Simulation summary

layered hexagonal (held flat) Al0.67Sc0.33N with Si on 18.8% of the cation sites and compensating vacancies on 6.25% of the cation sites, stress-free, one quasi-random Al20Sc16Si9N48 cell | r²SCAN (remark: the same calculation in HSE06 missed its lab check) | theoretical band gap Eg (counting any defect levels): 1.73 eV
overall ALD reaction Mo(CH2CHCHCH2)3(g) + 12 HCOOH(g) → Mo(s) + 24 CO(g) + 21 H2(g) | RPBE//rev-vdW-DF2 (remark: this method missed its lab check, putting depositions too far uphill) | reaction energy without zero-point or thermal corrections: 23.73 eV | reaction Gibbs energy at 200 °C with all gaseous species at partial pressures of 1 bar: -2.83 eV | reaction Gibbs energy at 300 °C with all gaseous species at partial pressures of 1 bar: -7.26 eV | reaction Gibbs energy at 400 °C with all gaseous species at partial pressures of 1 bar: -11.71 eV
a-InZnO (In:Zn = 1:3), O atom (bonded to 4 Zn; 3.34 Å from the defect) at an O vacancy (charge 0; the missing O was bonded to 2 In and 2 Zn; nearest metals Zn at 1.6 Å, Zn at 1.8 Å, In at 1.9 Å, In at 2.8 Å and Zn at 2.9 Å) | r²SCAN (remark: such values missed their lab check; a learned potential made the glass; the sign means little, as η is near 1) | ¹⁷O quadrupole coupling C_Q (eQV_zz/h): 2.51 MHz | quadrupolar asymmetry: 0.91
InGaZnO4 (space group P2/m), S on O's site, with its cations ordered, on the O site with 1 Ga + 3 In neighbours at a mean 2.15 Å, net spin 1 μB at charge +1 and 0 μB at charge 0, in a metastable form at charge +1 | HSE06 + one-dimensional multiphonon theory (remark: one charge is never the lowest (negative U); from an extrapolated curve; near or past the s-wave limit, so it only shows fast capture; such values missed their lab check badly, and real capture can be far faster) | direct multiphonon hole capture cross-section at 300 K, charge state 0: 9.5e-15 cm² | direct multiphonon hole capture cross-section at 150 K, charge state 0: 1.3e-14 cm² | direct multiphonon hole capture cross-section at 450 K, charge state 0: 7.6e-15 cm² | hole capture coefficient Cp at 300 K by direct multiphonon capture, initial charge state 0: 7.7e-08 cm³/s | Ea of the hole-capture cross-section σp(T) around 300 K (initial charge state q = 0): -0.01 eV
interstitial oxygen in amorphous indium gallium zinc oxide (In:Ga:Zn = 4:2:3), at a site where it rests at charge 0 as a peroxide ion, with O bonded to In at 2.12 Å, In at 2.20 Å, In at 2.55 Å, and O bonded to Zn at 1.94 Å, In at 2.18 Å, Ga at 2.23 Å, Fermi level at the conduction band minimum, against ½O2 | DD-PBE0 (remark: a learned potential made the glass; not checked against measurements, and a related check on crystals missed; a single hole may be bound too weakly; one site in one model; includes a lasting rearrangement of the glass) | E_f (q = -1): 0.11 eV
reaction InBr2I(g) → InBr2(g) + I(g) | r²SCAN-D4//ωB97X-D3(BJ) (remark: not checked against measurements) | ΔE_diss(0 K): 2.53 eV
amorphous In-Ga-Zn oxide (In:Ga:Zn = 1:2:1), Zn atom (bonded to 5 O at 1.92 to 2.37 Å), defect-free, quenched sample 3 | LAK on r²SCAN geometries (remark: such values missed their lab check; a learned potential made the glass) | ⁶⁷Zn NMR quadrupolar coupling parameter C_Q: -18.8 MHz
β-phase Si3N4(0001) covered by 6.0 OH and 6.0 NH per nm², tetrakis(tert-butoxo)hafnium adsorbed, A = 1.50 nm² per cell | transition-state theory on r²SCAN+rVV10 (remark: not checked against measurements; the slab has a lower form) | kB T² d ln k_des/dT for molecular desorption at 250 °C: 0.98 eV | log10 of the pre-exponential factor for molecular desorption in s⁻¹ at 250 °C: 21.3 | common logarithm of k_des in s⁻¹ for the molecularly adsorbed species leaving intact at 150 °C: 9.6 | common logarithm of k_des in s⁻¹ for the molecularly adsorbed species leaving intact at 250 °C: 11.8
unimolecular decomposition of the free RuO4 cation to O + RuO3⁺ | ωB97M-V//ωB97X-D3(BJ) (remark: not checked against measurements; unsure, as CCSD(T) disagrees; the double hybrid and the other functionals disagree; spin-contaminated) | E_diss at 0 K: 2.31 eV
I41/amd TiO2 (anatase) as a freestanding (101) slab 4 cation layers thick, 2×1 cell, with 1 × (O replaced by 2 F) on each face per 39 Å² cell | r²SCAN+rVV10 (remark: not checked against measurements) | mean d(M–O_3c) at the surface: 1.96 Å | avg. Bader charge of surface O (CN = 3): -1.19 e
SiO2/Si(001) interface, Si dangling bond (backed by three Si, a model of the Pb1 centre) near the interface, 0.6 Å into the Si from interface 2, total charge 0, reaction: Si• + H2 → Si-H + H | r²SCAN (remark: one path at one site in one model; the end is hardly a minimum; the products have a lower arrangement; only H's modes are counted; the same calculation in HSE06 missed its lab check) | vibrational zero-point term in the forward activation barrier for ¹H: -0.132 eV | forward-barrier shift from zero-point motion with deuterium: -0.093 eV | zero-point shift of the backward barrier, protium: -0.023 eV | zero-point contribution to the barrier of the back reaction with deuterium: -0.016 eV | ΔZPE of reaction for H: -0.109 eV | ΔE_ZPE (reaction, D): -0.077 eV
gas-phase ion-pair formation e⁻ + SnMeBr3 → SnMeBr2⁺ + Br⁻ + e⁻ | B2GP-PLYP-D3(BJ)//ωB97X-D3(BJ) (remark: not checked against measurements) | 0 K thermochemical threshold energy: 7.50 eV
TiN(111) with θ(O) = 1 at the next N sites and θ(H) = 1/3 on top of the O, HfI4 adsorbed, supercell area 0.93 nm², p_gas = 10 Pa | transition-state theory on r²SCAN+rVV10 (remark: not checked against measurements) | base-10 logarithm of the equilibrium fractional coverage of the intact adsorbate at 250 °C, without reactions: -1.4
gas-phase dissociative ionization e⁻ + BMeEt → BEt + CH3⁺ + 2 e⁻ | r²SCAN-D4//ωB97X-D3(BJ) (remark: not checked against measurements) | 0 K thermochemical threshold energy: 13.63 eV
amorphous SiO2 surface with 4.1 OH groups per nm², band of the symmetric Si-Cl stretch of Cl bonded to Si (one mode per cell) at the reacting site after the step O-H* + Si2Cl6 → O-Si(SiCl3)Cl2* + HCl (SiCl3 = trichlorosilyl), in-plane cell area of 1.5 nm² | PBEsol (remark: not checked against measurements; one small patch, and a learned potential made the glass; the product may have lower forms; less sure, as it couples to atoms that were held) | infrared band strength per cell for out-of-plane polarisation: 15 km/mol
alpha-alumina (space group #167), Sb at the Al position (SbAl), chemical potentials referenced to the elemental phases | r²SCAN with HSE06 band edges (remark: not checked against measurements) | defect formation energy E^f for a mid-gap Fermi level: 8.48 eV | defect charge state q (EF at midgap): 2 e
HfO2 (space group P21/c), baddeleyite structure, axes a < b < c, β = 100°, in tension along [100], other stresses relaxed | RPBE (remark: not checked against measurements; the crystal gives way abruptly) | nominal tensile strain at the stress maximum: 8.1 %
first transition state in the aqueous oxidation of the Ge-Si bond of Ge(SiH3)F2-SiH3 (a cluster model of SiGe) by H2O2, 3 further explicit waters, etchant at 1 mol/L, multistep oxidation; at this point: Si-O forms, Ge-Si breaks and H transfer | B3LYP-D4/C-PCM | germanium–silicon separation along the bond to the leaving group: 2.845 Å | modulus of the imaginary frequency ωi: 412 cm⁻¹
C (space group Fd-3m), Gd on C's site | DD-RSH-CAM (remark: not converged with the cell's size; this method missed its lab check on levels) | no-phonon line energy for electron trapping by the defect in charge state 0: 3.09 eV | structural relaxation energy after a defect of charge 0 captures an electron: 0.38 eV | average phonon energy for electron capture in charge state 0: 69 meV | classical electron capture barrier for charge state 0: 4.88 eV | peak photon energy emitted if electron capture by the 0 charge state is radiative: 2.71 eV | FWHM at 300 K of the luminescence from electron capture by a centre of charge 0: 0.41 eV
bare Ru(0001), tricarbonyl(trimethylenemethane)ruthenium adsorbed on a full inhibitor layer of isopropanol (bound by iPrOH → C3H7O* + ½ H2; 3.8 per nm²), less one molecule per cell,, 1.57 nm² cell | transition-state theory on rev-vdW-DF2//r²SCAN+rVV10 (remark: not checked against measurements; the inhibitors move aside, over an unknown barrier; with estimated vibrations) | kB T² d ln k_des/dT for molecular desorption at 250 °C: 2.55 eV | common logarithm of k_des in s⁻¹ for the molecularly adsorbed species leaving intact at 150 °C: -12.3 | common logarithm of k_des in s⁻¹ for the molecularly adsorbed species leaving intact at 250 °C: -6.4 | common logarithm of k_des in s⁻¹ for the molecularly adsorbed species leaving intact at 350 °C: -2.5
Si(OEt)4 adsorbed on bare rutile SnO2(110), coverage 0.78 per nm², reacted: split into SiC6H15O3 (on O and Sn) and C2H5O (on Sn), 1 Si-O bond opened | rev-vdW-DF2//r²SCAN+rVV10 (remark: not checked against measurements; depends on the slab's thickness; other products may be lower) | reactive adsorption energy relative to the gas-phase molecule (negative = exothermic): -3.03 eV
a Si dangling bond (backed by two N and one O) with As in place of the Si near the interface of SiO2 on Si3N4, 0.7 Å into the amorphous Si3N4 from interface 2 | HISS (remark: one site in one model; not checked against measurements) | passivation reaction energy (negative if exothermic) exchanging atoms with grey As and Si (Fermi level at mid-gap of amorphous Si3N4): 1.17 eV
OH/H-terminated Si(100)-(2×1), one OH and one H per dimer with the OH all on one side of the row, with 0.8 OH per nm² replaced by Cl, surface area of 1.18 nm² per cell | r²SCAN+rVV10 (remark: from a provisional projection) | mean ICOHP in the starting surface of the silicon–silicon back bonds that remain intact, surface Si subsequently bonded to 1 added Cl: -5.41 eV | mean ICOHP per intact Si–Si back bond in the modified surface, surface Si carrying 1 added Cl: -5.35 eV
Zr–Zr pair (neutral atoms, isolated), lowest electronic state found, relative to the separated-atom limit | scalar-relativistic PBE0 (remark: not checked against measurements) | interatomic potential at 0.8 Å: 491.2 eV | interatomic potential at 0.9 Å: 309.3 eV | interatomic potential at 1 Å: 195.7 eV | interatomic potential at 1.1 Å: 123.2 eV | interatomic potential at 1.2 Å: 77.89 eV | interatomic potential at 1.3 Å: 48.34 eV